DFT results

HSE06 on r2SCAN geometries run on amorphous InGaZnO_x (In/Ga/Zn molar ratio 1/2/1), Ga atom (bonded to 4 O; 3.76 Å from the defect) at interstitial H (charge -1; as a hydroxyl; nearest metals In at 2.5 Å, In at 2.6 Å, In at 2.6 Å, Ga at 2.9 Å and In at 3.0 Å) (remark: such values missed their lab check; a learned potential made the glass; it may ionize in a larger cell; metals trap two of the electrons, and in HSE06 such forms are almost never as stable as charge +1; includes a lasting rearrangement of the glass) finished: ⁷¹Ga C_Q = -12.7 MHz